Calculated properties

a SnCuNi2(001) slab (space group Cmcm, orthorhombic) (t_film = 6.5 Å) was studied in PBE, where its electronic density of states near the Fermi level (within about 0.2 eV) equals 0.611 states/eV per atom.
a NiHfSi2(100) slab (space group Pmn2_1, orthorhombic) (t_film = 5.7 Å) was studied in WC, where its electronic density of states near the Fermi level (within about 0.2 eV) equals 0.603 states/eV per atom.
Within rev-vdW-DF2, an atomically thin sheet of FeI2 (iron(II) iodide) (space group P-3m1, trigonal) (1L nanosheet) is found to have an electronic density of states near the Fermi level (within about 0.2 eV) of 1.105 states/eV per atom, a DOS spin polarization near E_F of -96.69 % and a largest on-site spin moment of 3.362 Bohr magnetons.
SnCdTe2 (space group R-3m) was studied in LDA, where its electronic density of states near the Fermi level (within about 0.2 eV) equals 0.289 states/eV per atom and its average Fermi velocity equals 7.014 10⁵ m/s.